| Formula | Space group | System | Method | Remark | Energy relative to the fcc structure [meV/atom] |
|---|---|---|---|---|---|
| Xe | Fm-3m | started as R-3m | HSE06+D3 | - | 0.00 |
| hcp rhodium metal | P63/mmc, no. 194 | - | PET-OMat-S (machine-learned potential) | - | 39.91 |
| Rn | Im-3m, no. 229 | - | PET-MAD-S 1.6+D3(BJ) (machine-learned potential) | - | 0.01 |
| Pt | R-3m | - | LDA (VWN) | doubtful: it includes the strain energy of another functional's geometry | 43.83 |
| Kr (krypton) | Im-3m, no. 229 | - | LDA | doubtful: it includes the strain energy of another functional's geometry | 4.65 |
| bcc Ar | Im-3m | - | rVV10 | - | 5.11 |